First-principles data

HSE06 run on (100)-oriented Mn2Pt5Zn surface (Pbam), film 8.1 angstroms in thickness finished: density of states N(E) averaged over approximately E_F ± 0.2 eV = 0.342 states/eV per atom, electron spin polarization in an energy window around E_F = -24.53 %, largest local magnetic moment (spin contribution) = 4.487 Bohr magnetons
MACE-MPA-0 (machine-learned potential) run on Mg2CdZn2S5 (I-4m2) finished: average volume per atom = 22.5 Å³/atom
rVV10 run on Bi3Sb3O3AsS5 (Cmm2), middle pair (remark: doubtful) finished: pair association energy (negative favors association) = 0.827 eV
mBEEF run on HfTi2TaN4 (Pmm2), neutral Ti_Ta center, 32-atom simulation cell finished: density of states N(E) averaged over approximately E_F ± 0.4 eV = 0.392 states/eV per atom